Computed values

Task: estimate the PBE result for AuBe (Pm-3m, #221).
Answer: net spin moment 0.0 μB/atom

Task: estimate the r2SCAN result for Mg2Cu2ZnSi (Ama2, #40).
Answer: net spin moment 0.0 μB/atom

Task: estimate the r2SCAN result for Mg2Zr3 (I4/mmm).
Answer: net spin moment 0.0 μB/atom

Q: What does PBE give for LiBeBO3 (P-1, #2)?
A: The net spin moment is 0.0 μB/atom.

Q: What does PBE give for Ni2In-type MnCoSi (P63/mmc, #194)?
A: The net spin moment is 0.0 μB/atom.

Q: What does HSE06+D3 give for LaBi3O2Se4 (R3m)?
A: The net spin moment is 0.0 μB/atom.

Task: estimate the PBE result for Cs2MgSiO4 (F-43m, #216).
Answer: net spin moment 0.0 μB/atom

Task: estimate the r2SCAN+U result for FeO (iron monoxide) (P2/m, #10).
Answer: net spin moment 0.0 μB/atom

Task: estimate the r2SCAN result for PrPd2As2 (I4/mmm, #139) (remark: 4f moments left out).
Answer: net spin moment 0.0 μB/atom

Task: estimate the r2SCAN result for BaScCu2P2 (P-3m1, #164).
Answer: net spin moment 0.0 μB/atom

Task: estimate the r2SCAN+D4 result for IrSeI (F-43m, #216).
Answer: net spin moment 0.0 μB/atom

Q: What does PBE give for Li2CuAl (F-43m, #216)?
A: The net spin moment is 0.0 μB/atom.

Q: What does r2SCAN give for YbMgIn (P-62m, #189)?
A: The net spin moment is 0.0 μB/atom.

Task: estimate the r2SCAN+rVV10 result for Ag2ZnI4 (I-4).
Answer: net spin moment 0.0 μB/atom

Task: estimate the r2SCAN result for NaIrAl2 (Fm-3m, #225).
Answer: net spin moment 0.0 μB/atom

Q: What does r2SCAN give for Cu3TiO4 (Pnnm, #58)?
A: The net spin moment is 0.0 μB/atom.